First-principles data

| Crystal | Space group | Case | Functional | Remark | Lowest principal value of the migration dipole tensor, P_saddle − ⟨P_ground⟩ with the ground state averaged over its orientations (positive when it dilates the lattice) [eV] | Second-largest eigenvalue of the migration dipole tensor P_sad − ⟨Pgs⟩, ground state averaged over its orientations, positive sign for dilation [eV] | Maximum eigenvalue of the elastic dipole difference P_saddle − ⟨Pgs⟩, with ⟨ ⟩ the average over orientations (positive = expansive) [eV] |
|---|---|---|---|---|---|---|---|
| monoclinic IGZO | P2/m | diffusion of interstitial As, with its cations ordered, path: the lowest for long-range travel along one line, charge +3 | DFT-PBEsol | a rival form or path lies close; not checked against measurements | -5.1 | 1.6 | 6.6 |
| Nb | Im-3m | Ga migration by the vacancy mechanism, path: the lowest for long-range travel, on Nb's site, paired with a vacancy of Nb | DFT-PBEsol | an unconfirmed saddle; this method missed its lab check | -0.5 | 3.4 | 3.4 |
| 4H-SiC | P63mc | Fe migration by the interstitial mechanism, path: the lowest for long-range travel within one plane, charge 0 | DFT-r2SCAN | a rival form or path lies close; the supercell may bias an open shell's anisotropy; not checked against measurements | -2.4 | 6.8 | 18.1 |
| fcc iridium | - | Al–vacancy pair moving on the Ir sublattice, path: the lowest for long-range travel | DFT-r2SCAN | the same calculation in PBEsol missed its lab check | -2.3 | 4.0 | 15.4 |
| alpha-quartz SiO2 | P3221 | Fe migration by the interstitial mechanism, path: the lowest for long-range travel along one line, charge +2 | DFT-HSE06 | the supercell may bias an open shell's anisotropy; not checked against measurements | -2.4 | 1.2 | 2.1 |
| m-hafnia | - | diffusion of interstitial Zr, path: the lowest for long-range travel along one line, charge +4 | DFT-PBEsol | a rival form or path lies close; not checked against measurements | -4.1 | 9.7 | 16.6 |
| wurtzite gallium(III) nitride | P63mc | Si–vacancy pair moving on the Ga sublattice, path: the lowest for long-range travel within one plane, charge -2 | DFT-HSE06 | a rival form or path lies close; not checked against measurements | -12.9 | -9.9 | 4.8 |
| MnP-type nickel monosilicide | Pnma | diffusion of interstitial He, path: the lowest for long-range travel along one line | DFT-r2SCAN | not checked against measurements | 2.4 | 3.6 | 6.2 |
| sinoite (disilicon dinitride oxide) | - | diffusion of interstitial Ti, path: the lowest for long-range travel along one line, charge +2 | DFT-PBEsol | a rival form or path lies close; the supercell may bias an open shell's anisotropy; not checked against measurements | 2.6 | 3.3 | 10.7 |
| 2H-aluminum nitride | - | diffusion of interstitial vanadium, path: the lowest for long-range travel within one plane, charge +2 | DFT-PBEsol | depends on the cell's size; a rival form or path lies close; the supercell may bias an open shell's anisotropy; not checked against measurements | -0.2 | 1.3 | 16.8 |
| anatase TiO2 | I41/amd | Al migration by the interstitial mechanism, path: the lowest for long-range travel, charge +3 | DFT-r2SCAN | not checked against measurements | -4.0 | -1.4 | 4.7 |
| β-silicon nitride | P63/m | diffusion of interstitial Al, path: the lowest for long-range travel along one line, charge +3 | DFT-r2SCAN | not checked against measurements | -0.6 | 2.0 | 2.0 |
| rock salt titanium mononitride | - | Au–vacancy pair moving on the Ti sublattice, path: the lowest for long-range travel | DFT-r2SCAN | not checked against measurements | -1.5 | 8.1 | 22.2 |
| C54-titanium disilicide | - | Cr–vacancy pair moving on the Ti sublattice, path: the lowest for long-range travel along one line | DFT-PBEsol | a rival form or path lies close; not checked against measurements | -2.7 | 8.9 | 18.2 |
| θ-TaN | P-6m2 | O migration by the vacancy mechanism, path: the lowest for long-range travel within one plane, on N's site, paired with a vacancy of N | RPBE | a rival form or path lies close; not checked against measurements | 0.2 | 5.2 | 11.1 |
| alpha-quartz GeO2 | P3121 | N migration by the interstitial mechanism, path: the lowest for long-range travel, charge -1 | DFT-r2SCAN | a rival form or path lies close; not checked against measurements | -6.1 | -2.0 | 2.7 |
| monoclinic gallium(III) oxide | - | diffusion of interstitial Ag, path: the lowest for long-range travel along one line, charge +1 | DFT-r2SCAN | not checked against measurements | -1.9 | 0.1 | 0.4 |
| HfSiO4 | I41/amd | N migration by the interstitial mechanism, path: the lowest for long-range travel along one line, charge -3 | DFT-HSE06 | a rival form or path lies close; not checked against measurements | -11.7 | -8.3 | 0.4 |
| fluorite-type cobalt disilicide | - | Al–vacancy pair moving on the Co sublattice, path: the lowest for long-range travel | RPBE | a rival form or path lies close; not checked against measurements | 1.9 | 5.7 | 8.6 |
| monoclinic HZO | Pc | diffusion of interstitial P, an ordered alloy, path: the lowest for long-range travel along one line, charge -1 | DFT-r2SCAN | a rival form or path lies close; not checked against measurements | -10.6 | 0.9 | 19.5 |
| BN | F-43m | C migration by the interstitial mechanism, path: the lowest for long-range travel, charge 0 | DFT-HSE06 | a rival form or path lies close; not checked against measurements | -14.6 | -8.9 | 21.7 |
| rock salt zirconium mononitride | - | As–vacancy pair moving on the N sublattice, path: the lowest for long-range travel | DFT-PBEsol | a rival form or path lies close; not checked against measurements | -14.8 | 2.1 | 31.7 |
| m-zirconium dioxide | - | diffusion of interstitial As, path: the lowest for long-range travel within one plane, charge -1 | DFT-r2SCAN | not checked against measurements | 3.8 | 14.1 | 31.3 |
| Mo | Im-3m | Ga migration by the vacancy mechanism, path: the lowest for long-range travel, on Mo's site, paired with a vacancy of Mo | DFT-PBEsol | this method missed its lab check | -4.9 | 0.4 | 2.6 |